amorphous Ga-Zn-O with Ga:Zn = 1:1, O atom (bonded to 2 Ga and 1 Zn; to 2 Ga and 2 Zn without the defect; 2.76 Å from the defect) at an O vacancy holding two H (charge +2; as one H on metal and a hydroxyl; the missing O was bonded to 2 Ga and 1 Zn; nearest metals Ga at 1.5 Å, Zn at 2.4 Å, Ga at 2.5 Å, Zn at 3.1 Å and Zn at 3.3 Å) by LAK on r²SCAN geometries (remark: such values missed their lab check; a learned potential made the glass) => ¹⁷O quadrupole coupling C_Q (eQV_zz/h) 4.33 MHz
amorphous Ga2O3, O atom (bonded to 3 Ga; 3.61 Å from the defect) at interstitial H (charge +1; as a hydroxyl; nearest metals Ga at 2.5 Å, Ga at 2.5 Å, Ga at 2.7 Å, Ga at 2.9 Å and Ga at 3.1 Å) by r²SCAN (remark: such values missed their lab check; a learned potential made the glass) => ¹⁷O quadrupole coupling C_Q (eQV_zz/h) 6.39 MHz, electric field gradient asymmetry parameter 0.32
a-InGaZnO (In:Ga:Zn = 1:2:1), O atom (bonded to 1 In, 2 Ga and 1 Zn at 1.88 to 2.30 Å), undefected host, quenched structure no. 6 by r²SCAN with semicore states (remark: such values missed their lab check; a learned potential made the glass) => ¹⁷O quadrupole coupling C_Q (eQV_zz/h) -3.18 MHz
a-InGaZnO (In:Ga:Zn = 10:1:1), O atom (bonded to 2 In and 1 Zn; 2.64 Å from the defect) at an O vacancy (charge +2; the missing O was bonded to 3 In; nearest metals In at 1.8 Å, In at 2.4 Å, In at 2.5 Å, In at 3.2 Å and In at 3.3 Å) by LAK on r²SCAN geometries (remark: such values missed their lab check; a learned potential made the glass; the sign means little, as η is near 1) => ¹⁷O quadrupole coupling C_Q (eQV_zz/h) -4.03 MHz
amorphous Ga-Zn-O with Ga:Zn = 2:1, O atom (bonded to 3 Ga; 3.40 Å from the defect) at an O vacancy holding two H (charge 0; as two H on metals; the missing O was bonded to 2 Ga and 2 Zn; nearest metals Zn at 1.7 Å, Ga at 2.0 Å, Ga at 2.2 Å, Zn at 2.4 Å and Zn at 3.5 Å) by LAK on r²SCAN geometries (remark: such values missed their lab check; a learned potential made the glass) => ¹⁷O quadrupole coupling C_Q (eQV_zz/h) 6.84 MHz
amorphous In-Ga oxide (In:Ga = 2:1), O atom (bonded to 3 In and 1 Ga at 2.04 to 2.32 Å), defect-free, quenched sample 6 by LAK on r²SCAN geometries (remark: such values missed their lab check; a learned potential made the glass) => ¹⁷O quadrupole coupling C_Q (eQV_zz/h) -2.21 MHz
amorphous In-Zn-O with In:Zn = 5:1, O atom (bonded to 3 In and 1 Zn; 2.79 Å from the defect) at an O vacancy holding one H (charge +1; as H on metal; the missing O was bonded to 4 In; nearest metals In at 2.1 Å, In at 2.2 Å, In at 2.2 Å, In at 2.4 Å and In at 3.8 Å) by HSE06 on r²SCAN geometries (remark: such values missed their lab check; a learned potential made the glass; includes a lasting rearrangement of the glass) => ¹⁷O quadrupole coupling C_Q (eQV_zz/h) 3.07 MHz
a-InGaZnO (In:Ga:Zn = 3:2:1), O atom (bonded to 3 In and 1 Zn at 1.94 to 2.54 Å), undefected host, quenched structure no. 4 by LAK on r²SCAN geometries (remark: such values missed their lab check; a learned potential made the glass) => ¹⁷O quadrupole coupling C_Q (eQV_zz/h) 4.55 MHz